{"compound": "hydroxylated m-HfO₂(001) (7.6 bridging OH nm⁻²)", "system": "reaction O-H* + Hf(NEtMe)4 → O-Hf(NEtMe)3* + HNEtMe (first ligand exchange), 1.06 nm² cell", "method": "HSE06-D3(BJ)//r2SCAN+rVV10", "remark": "not checked against measurements", "E_rxn (separated products vs. separated reactants) [eV]": -2.22, "overall reaction energy at the best site found, separated reactants to separated products [eV]": -3.00, "reaction energy from separated reactants to adsorbed products, before desorption [eV]": -2.82, "energy required to desorb the gaseous product [eV]": 0.61}
{"compound": "elementary step *SiHI → *SiI + *H on the Ni/Si-terminated (010) facet of NiSi in the cell setting with b < a < c", "method": "RPBE//rev-vdW-DF2", "remark": "not checked against measurements", "ΔE_rxn (species adsorbed separately) [eV]": -0.45}
{"compound": "the reaction NH3* → NH2* + H* on Ru(0001) precovered with 1.9 acac per nm²", "system": "1.59 nm² cell, acac: acetylacetonate", "method": "optB88-vdW//rev-vdW-DF2", "remark": "not checked against measurements", "ΔE_rxn (species adsorbed separately) [eV]": 0.33}
{"compound": "amorphous SiO₂ with 4.1 OH/nm²", "system": "reaction Ru(tmm)(CO)3 → Ru(tmm)(CO)2* + CO (Ru(tmm)(CO)3 = tricarbonyl(trimethylenemethane)ruthenium), 1.45 nm² cell", "method": "HSE06-D3(BJ)//r2SCAN+rVV10", "remark": "not checked against measurements; one patch of a glass that a learned potential made; the slab has a lower form", "reaction energy with the products still adsorbed, referenced to the separated reactants [eV]": 0.75, "reaction energy including product desorption, relative to the separated reactants [eV]": 0.82, "energy of desorption of the volatile product [eV]": 0.08}
{"compound": "amorphous Ta2O5 with 4.7 OH per nm²", "system": "reaction [C5H7O2]* + Hf(NMe2)4 → NMe2* + [C5H7O2]Hf(NMe2)3* (Hf(NMe2)4 = tetrakis(dimethylamido)hafnium) at a full inhibitor layer of acetylacetone (enol) (bound by Hacac + OH* → C5H7O2* + H2O; 3.1 per nm²), less one molecule per cell,, 1.27 nm² cell", "method": "r2SCAN+rVV10", "remark": "not checked against measurements; one patch of a glass that a learned potential made; other bonds change too; the slab has a lower form", "reaction energy with the products still adsorbed, referenced to the separated reactants [eV]": -2.08}
{"compound": "the reaction MoO(OH)I2* + H* → MoOI2* + H2O* on Mo(321)", "method": "r2SCAN+rVV10//rev-vdW-DF2", "remark": "this method puts whole depositions too far uphill; a bond is so stretched that an adsorbate may be little more than its pieces", "ΔE_rxn (species adsorbed separately) [eV]": 1.19}
{"compound": "NH₃* + O* -> NH₂* + OH* on W (110)", "method": "rev-vdW-DF2", "remark": "not checked against measurements", "ΔE_rxn (species adsorbed separately) [eV]": 0.41}
{"compound": "unpassivated TiN(100) surface", "system": "reaction HfCl3* → HfCl2* + Cl* (further dissociation; following HfCl4 → HfCl3* + Cl*; the grafted Hf is bonded to one N of the surface), 1.16 nm² cell", "method": "RPBE//r2SCAN+rVV10", "remark": "not checked against measurements; its electronic state is in doubt", "E_rxn [eV]": 1.02, "reaction energy for forming the product at the most favourable site found [eV]": 0.77}
{"compound": "4H-SiC (0001) surface with the remaining sites H-covered", "system": "reaction SiHCl3(g) → SiHCl2* + Cl* (dissociative adsorption) at two neighbouring top atoms (bare Si and bare Si), 0.98 nm² cell", "method": "RPBE//r2SCAN+rVV10", "remark": "not checked against measurements; its electronic state is in doubt", "energy of reaction, from isolated reactants to product [eV]": -1.75}
{"compound": "reaction AlCpCl2* → AlCpCl* + Cl* on Al-terminated Al3Ta(110)", "method": "RPBE//rev-vdW-DF2", "remark": "this method puts whole depositions too far uphill", "ΔE_rxn (species adsorbed separately) [eV]": 0.33}
{"compound": "amorphous Si₃N₄ surface with 4.3 NH₂ nm⁻² and 4.3 NH nm⁻²", "system": "reaction RuCpEt(CO)2 → Ru(C5H5)Et(CO)* + CO (RuCpEt(CO)2 = dicarbonyl(cyclopentadienyl)(ethyl)ruthenium) at a full inhibitor layer of acetylacetone (enol) (bound by Hacac + NH2* → C5H7O2* + NH3; 3.4 per nm²), less one molecule per cell,, 1.16 nm² cell", "method": "HSE06-D3(BJ)//r2SCAN+rVV10", "remark": "not checked against measurements; its edge-sharing tetrahedra may be unusually reactive; one patch of a glass that a learned potential made; the slab has a lower form", "reaction energy with the products still adsorbed, referenced to the separated reactants [eV]": 2.12, "reaction energy including product desorption, relative to the separated reactants [eV]": 2.22}
{"compound": "reaction Rh(MeCp)(chd)* → Rh(MeCp)* + chd* on Rh(211)", "system": "chd: 1,3-cyclohexadiene", "method": "r2SCAN+rVV10//rev-vdW-DF2", "remark": "this method puts whole depositions too far uphill; the slab's lower magnetic state isn't used", "ΔE_rxn (species adsorbed separately) [eV]": -2.26}